Simulation summary

LDA gives Pb4Se3S (space group Pm-3m) a mixing enthalpy with respect to Fm-3m PbS and Fm-3m PbSe of 9.366 meV atom⁻¹.
r2SCAN gives the (010) surface of marcasite-type FeSe2 (space group Pnnm) (film thickness 8.7 Å) (remark: doubtful: the gap is so narrow that the bands may be crossed or inverted) a calculated direct band gap of 0.287 eV.
PBE+D3(BJ) predicts that an As substitutional on S (AsS) (site 1 of 2) in WSeS (space group P-6m2) (substituted fraction x = 1/12) (remark: doubtful) has a net spin magnetisation per cell of 0.156 Bohr magnetons and a largest on-site spin moment of 0.021 Bohr magnetons.
r2SCAN gives the (11-20) surface of AlB2-type HfB2 (space group P6/mmm) (film thickness 4.7 Å) a surface energy γ of 3.62 J/m2.
PBE+D3(BJ) gives Br substituting for Se (site 2 of 3) in SnPt2Se6 (space group P-3m1) (1 in 24) a unit-cell parameter a of 3.798 angstrom, a lattice parameter c of 15.83 angstrom, an average distance from the impurity site to the 3 nearest atoms of 2.899 angstrom and a per-atom volume change ΔV/V0 of 1.570 %.
LDA predicts that a 2D slab of rhombohedral Bi2Se3 (1 layer thick) has an electron band mass of 0.10 m0.
PBE predicts that P substituting for Si (next to 3 Ge and 1 Si) in SiGe (space group P3m1) (1 in 12) has a unit-cell parameter a of 3.977 angstrom, a lattice parameter c of 9.621 angstrom, an average distance from the impurity site to the 4 nearest atoms of 2.418 angstrom and a per-atom volume change ΔV/V0 of -0.142 %.
PBE+D3(BJ) predicts that the (001) surface of K3Cl2Br (space group Immm) (20.7 Å film) has a surface energy γ of 0.46 J/m2.